Calculated properties

Formula  Symmetry  Case  experiment  Functional  Remark  Result
HfNbCN  P6̄m2, No. 187  -  -  DFT-PBEsol  -  volume 13.2 Å³ per atom
Ag₂Sb₂S₃Te₃  Cm, No. 8  -  -  DFT-PBEsol  -  mean distance from the Sb site to its first shell of neighbours 2.396 Å
MgHfO3  Cm  -  -  DFT-PBE  -  electron effective mass 1.59 electron masses
ordered Sn₀.₅Ge₀.₂₅Si₀.₂₅  Pmm2, No. 25  +1% axial strain in the [001] direction  -  DFT (LDA)  doubtful  density of states within about 0.2 eV of the Fermi level 0.090 states/eV per atom
perovskite KTO  -  -  electron mass = 0.5 m_e (density-of-states, degenerate n-type, Schottky barrier tunnelling)  DFT (LDA)  -  electron effective mass 0.39 electron masses
NbWMo₂  P2/m, No. 10  -  -  PET-OMat-S (machine-learned potential)  -  formation energy -0.06 eV per atom
CdMnTe₂  Cm, No. 8  +0.75% axial strain in the [010] direction  -  DFT-PBEsol  doubtful  hole mass (harmonic mean over directions) 0.376 m_e
ordered AlSe₀.₇₅S₀.₂₅  P3m1, No. 156  -  -  PBE+D3  -  electron effective mass 0.67 electron masses
Ca₂CuVF₁₀  P1̄, No. 2  -  -  PBE+U  -  volume 16.0 Å³ per atom
MgTi₄O₈  R3̄m, No. 166  biaxially strained by +0.8% in the (0001) plane  -  DFT-PBEsol  -  volume 11.2 Å³ per atom
HfZrTiGeO8  I-4  +3% biaxial strain in the (001) plane  -  DFT-PBE  -  volume 11.2 Å³ per atom
SnGe₂  I4/mmm, No. 139  -  -  DFT-PBEsol  -  formation energy 0.17 eV per atom
Sr₂NbTiO₆  P4/mmm, No. 123  -1% axial strain in the [001] direction  -  DFT-PBE  -  calculated band gap 0.00 eV
ZrTi₂SnS₈  C2/m, No. 12  ε = +3% along [100], all other strain components zero  -  GFN1-xTB (tight binding)  doubtful: it relaxed to a cell whose proportions differ from the given one's by over 8%  energy relative to the unstrained cell 2.028 meV/atom; uniaxial stress, positive in tension 1.471 GPa
Rb₅Ag₃  P3m1, No. 156  in the K₅Ag₃ lattice  -  DFT-PBE  -  calculated band gap 0.00 eV
Ni₂CuInSb  P3m1, No. 156  -  -  MACE-MPA-0 (machine-learned potential)  -  bulk modulus 104 GPa